DFT results

the NbP(001)/ThSe(100) interface was studied in r2SCAN+rVV10 (remark: the work of separation and contact potential missed their lab checks), where its work of interfacial separation equals 1.54 J/m2 and its work function of NbP minus that of ThSe equals 1.87 eV.
Within r2SCAN+SOC, VPdAu (I4mm) is found to have a magnetic anisotropy constant K of 0.51 MJ/m³ and a magnetic anisotropy energy (MAE) of 0.15 meV per magnetic atom.
Within HSE, an antimony-on-tin substitution in wurtz-stannite Cu$_2$CdSnS$_4$ (remark: further charges may be stable) is found to have an E(+1/−1) - E$_{VBM}$ of 0.65 eV and an E$_{CBM}$ - E(+1/−1) of 0.48 eV.
monoclinic Ba$_6$GeO$_2$ (C2/m) was studied in r2SCAN+rVV10, where its d ln M/d ln V equals -0.61.